Relaxed structures from a DFT study of Zn on Ti's site in TiO2 (P42/mnm)

They can include metastable forms, forms that only their symmetry keeps from distorting, and reference structures, such as a clean host or a free molecule. Many lattices were held, and may come from another functional. Learned potentials proposed many of the starting structures, and made any amorphous part.

A supercell with the defect (96 O, 47 Ti and 1 Zn atoms, charge -1, net moment 1 μB), relaxed in HSE06:
144
Lattice="0 9.1924 8.8595 9.1924 0 -8.8595 0 9.1924 -8.8595" pbc="T T T"
O 7.795 7.796 -14.751
Ti 9.114 9.251 -14.759
O 5.49 8.299 -13.287
O 8.3 10.083 -13.28
O 7.797 7.786 -11.808
Ti 4.599 9.187 -11.814
O 6.001 10.591 -11.81
O 7.792 12.383 -11.81
Ti 9.162 13.758 -11.818
Ti 6.885 6.911 -10.36
O 5.54 12.845 -10.441
O 8.3 5.489 -10.328
O 5.496 8.299 -10.334
O 3.702 10.078 -10.337
O 8.32 10.064 -10.338
Ti 7.002 11.362 -10.307
O 8.307 14.683 -10.337
O 7.798 3.191 -8.853
Ti 9.157 4.618 -8.862
O 6 6 -8.857
O 3.194 7.795 -8.862
O 7.796 7.783 -8.858
Ti 4.54 9.179 -8.865
O 5.995 10.611 -8.872
O 3.151 12.335 -8.863
O 7.772 12.39 -8.874
O 8.291 0.901 -7.381
Ti 6.929 2.308 -7.353
O 5.492 3.7 -7.397
O 3.695 5.495 -7.395
O 8.3 5.49 -7.386
Ti 2.297 6.908 -7.369
Ti 6.867 6.876 -7.397
O 0.891 8.299 -7.388
O 5.495 8.298 -7.387
O 3.708 10.085 -7.38
O 8.311 10.072 -7.384
Ti 2.298 11.483 -7.428
Ti 6.814 11.576 -7.396
O 8.298 14.674 -7.381
Ti 6.871 16.054 -7.42
O 5.53 12.855 -7.261
Ti 4.598 4.611 -5.999
O 5.999 1.408 -5.905
O 3.193 3.193 -5.91
O 7.783 3.193 -5.906
O 1.396 6.014 -5.915
O 5.998 5.998 -5.918
O 3.178 7.795 -5.916
O 7.787 7.786 -5.894
Ti 4.667 9.214 -5.907
Ti 9.125 9.261 -5.944
O 1.396 10.589 -5.894
O 6.013 10.569 -5.891
O 3.186 12.38 -5.897
O 7.817 12.372 -5.892
Ti 9.17 13.717 -5.907
Ti 4.557 13.801 -5.932
O 6.006 15.199 -5.899
O 5.481 3.71 -4.464
O 3.68 5.515 -4.476
Ti 2.234 6.942 -4.478
Ti 2.312 11.46 -4.469
Ti 6.926 16.07 -4.463
O 3.709 0.903 -4.42
Ti 6.797 2.371 -4.416
O 0.909 3.712 -4.424
O 8.291 5.484 -4.422
Ti 6.955 6.903 -4.427
O 0.889 8.303 -4.434
O 5.48 8.284 -4.425
O 3.708 10.092 -4.434
O 8.296 10.091 -4.424
Ti 6.877 11.498 -4.381
O 0.892 12.894 -4.427
O 5.497 12.887 -4.406
O 3.705 14.68 -4.405
O 8.292 14.675 -4.434
Ti 0.048 4.626 -2.962
Ti 4.498 4.727 -3.04
O 1.372 6.016 -2.975
O 3.176 7.819 -2.974
O 7.783 7.79 -2.968
Ti 4.551 9.14 -2.96
Ti 0.02 9.175 -2.968
Ti 4.594 13.801 -3.017
O 3.226 3.193 -2.937
O 6 5.968 -2.934
O 1.405 10.588 -2.949
O 6.008 10.597 -2.947
O 3.19 12.381 -2.944
O 7.79 12.379 -2.947
O 1.404 15.193 -2.943
O 6.004 15.194 -2.944
O 3.193 16.982 -2.943
O 3.649 5.54 -1.598
Ti 2.308 2.346 -1.468
O 0.899 3.71 -1.483
Ti 2.337 6.856 -1.46
Ti 6.866 6.917 -1.467
O 0.898 8.294 -1.482
O 5.485 8.297 -1.484
O 3.703 10.085 -1.471
O 8.299 10.088 -1.478
Ti 2.282 11.509 -1.511
Ti 6.928 11.461 -1.48
O 0.891 12.886 -1.474
O 5.496 12.889 -1.465
O 3.698 14.684 -1.471
Ti 2.308 16.045 -1.504
O 0.896 17.489 -1.478
Ti 4.613 13.753 -0.071
O 1.389 1.391 0.003
Zn 4.561 4.63 0.008
O 1.413 5.997 0.005
O 6.047 6.042 -0.006
O 3.195 7.777 0.003
O 7.8 7.803 0.002
Ti 0.064 9.103 0.03
Ti 4.603 9.263 -0.003
O 1.409 10.589 0.004
O 6.002 10.588 0.003
O 3.192 12.384 0.001
Ti 0 13.836 -0.009
O 1.396 15.19 -0.005
Ti 0.043 18.328 -0.003
Ti 2.283 11.491 1.447
O 0.896 3.706 1.486
Ti 2.359 6.869 1.468
O 0.892 8.299 1.496
O 5.487 8.298 1.486
O 3.705 10.086 1.474
O 0.894 12.889 1.472
O 3.652 5.542 1.603
Ti 0.055 4.597 2.949
Ti 4.619 9.156 2.945
O 1.377 6.013 2.979
O 3.179 7.817 2.978
O 1.409 10.599 2.965
Ti 2.229 6.961 4.426
O 0.895 8.299 4.449
Ti 2.339 11.468 4.403
Ti 0.032 9.237 5.904
O 1.4 10.599 5.893
